Simulation summary

| compound | space group | case | method | remark | result |
|---|---|---|---|---|---|
| the aqueous cleavage of the Si-N bond of Si(NH2)2F-NHSiH3 (a cluster model of silicon nitride) by HF | - | 2 further explicit waters, etchant at 1 mol/L, associative path | DLPNO-CCSD(T)/CBS//B3LYP-D4 plus ωB97M-V/SMD solvation | this method missed its lab check; in ωB97M-V/SMD it lies below a neighboring minimum, so is no barrier from that side | first transition-state free energy referenced to the reactants at infinite separation (silicon–fluorine bond formation, 25 °C) 28.6 kJ mol⁻¹; ΔG‡ for H transfer via TS3 measured from the separated reactants at 25 °C -26.6 kJ mol⁻¹ |
| an isolated pair of neutral Ar and Zn atoms | - | lowest electronic state found | scalar-relativistic r2SCAN | - | highest occupied orbital eigenvalue εH at 0.5 Å -3.12 eV; highest occupied orbital eigenvalue εH at 0.6 Å -2.66 eV; highest occupied orbital eigenvalue εH at 0.7 Å -3.24 eV; highest occupied orbital eigenvalue εH at 0.8 Å -3.80 eV; highest occupied orbital eigenvalue εH at 0.9 Å -3.99 eV; highest occupied orbital eigenvalue εH at 1 Å -4.02 eV |
| the gas-phase dissociative electron attachment e⁻ + La(OMe)2 → La(OMe)⁻ + OCH3 | - | - | PBE0-D3(BJ)//ωB97X-D3(BJ) | not checked against measurements | thermodynamic threshold (T = 0 K) 4.05 eV |
| monoclinic HfO2 | P21/c | Si on Hf's site, charge -1, C1 symmetry, local vibrational mode: the highest of 2, mainly a stretch of O-Si | r2SCAN | its lab check passed, but had no case like this | ω_harm 872 cm-1; harmonic frequency with the defect's ²⁸Si replaced by ³⁰Si 868 cm-1; harmonic frequency ω with an O atom 1.67 Å away from the defect's Si labeled as ¹⁸O instead of ¹⁶O 839 cm-1 |
| AlRe2 | I4/mmm, no. 139 | V_Re defect | PBEsol + dilute-defect thermodynamics | the same calculation in r2SCAN missed its lab check on diffusion in compounds | Arrhenius formation energy at 300 °C at exact stoichiometry 2.74 eV; effective defect formation energy E_f,eff from the local Arrhenius slope of concentration at 300 °C, off-stoichiometric with 0.2 at.% excess Al 2.27 eV; effective defect formation energy E_f,eff from the local Arrhenius slope of concentration at 300 °C, off-stoichiometric with 0.2 at.% excess Re 3.21 eV |
| [CaCl(OH)(H2O)5](aq) | - | distorted pentagonal bipyramidal, singlet | B3LYP-D4/C-PCM with no outer waters | - | O–H bond length of the H with the most positive partial charge 0.970 Å; ZPE correction 342.5 kJ mol⁻¹; number of atoms coordinated to Ca 7 |
| GeCl4 precursor or reactant on an unpassivated α-Al2O3(0001) surface | - | adsorbed without dissociation, 0.73/nm² | r2SCAN+rVV10 | not checked against measurements; at best metastable, as a reacted form is lower in r2SCAN+rVV10 | Ead (negative values indicate attraction to the surface) -0.78 eV |
| solution-phase reaction H3PO4 + Hf(OH)3(OHf(OH)3) = P(O)(OH)2(OHf(OH)3) + Hf(OH)4 (forward direction, solvent: water) | - | 1 M in pure H2O, no dissociation, no explicit solvent waters | LC-ωPBE-D3(BJ)/SMD//B3LYP-D4 | checked against only a few measurements | free energy of reaction ΔGr (T = 25 °C) -24.4 kJ mol⁻¹ |